- Na₂InO₂F in Pmmn, No. 59: r2SCAN volume 12 Å³/atom
- ScZrNi2Sn2 in R3m: r2SCAN volume 19 Å³/atom
- Ag₃AuZn₃ in Cmmm, No. 65: r2SCAN volume 17 Å³/atom
- Cr₄Ga in I4/m, No. 87: r2SCAN volume 13 Å³/atom
- C₁₄H₁₆N₂O₅S in P1̄, No. 2: r2SCAN+rVV10 volume 9 Å³/atom
- Sr₂CaInO in P4/mmm, No. 123: r2SCAN+rVV10 volume 26 Å³/atom
- Cs₂Na₂BaF₇ in C2/m, No. 12: r2SCAN volume 18 Å³/atom
- LaY2In in P4/mmm: r2SCAN volume 31 Å³/atom
- Cs₃Ti₃Te₁₁ in P2₁/c, No. 14: r2SCAN+rVV10 volume 37 Å³/atom
- BaSrNBr in R3m, No. 160: r2SCAN+rVV10 volume 26 Å³/atom
- Mn₂ZrWO₈ in Cmmm, No. 65: r2SCAN+U volume 12 Å³/atom
- BaMg₂Tl₂ in I4/mmm, No. 139: r2SCAN volume 30 Å³/atom
- Y8GeAs3Te4 in R-3m: r2SCAN+rVV10 volume 27 Å³/atom
- TaCo₄Zn₃ in I4/mmm, No. 139: r2SCAN volume 12 Å³/atom
- Zr₄VGa₃ in I4/mcm, No. 140: r2SCAN volume 19 Å³/atom
- Mn₂Fe₃Sn(PO₄)₆ in P1, No. 1: r2SCAN+U volume 12 Å³/atom